Simulation summary

## amorphous InGaZnO4, O atom (bonded to 2 In and 1 Zn; to 2 In and 2 Zn without the defect; 2.70 Å from the defect) at an O vacancy holding one H (charge -1; as H on metal; the missing O was bonded to 1 In, 1 Ga and 2 Zn; nearest metals Zn at 1.9 Å, Zn at 2.1 Å, In at 2.7 Å, Ga at 2.7 Å and Zn at 3.1 Å)
r²SCAN results
remark: not checked against measurements; a learned potential made the glass; metals trap two of the electrons, and in HSE06 such forms are almost never as stable as charge +1; without the cell's charged background, about 0.2 eV higher per unit of positive charge; with the core hole its sign may differ
initial-state contribution to the O 1s binding energy shift from the average over O atoms in the defect-free film: -0.76 eV
O 1s binding energy shift without final-state effects, relative to the same atom in the absence of the defect: -0.42 eV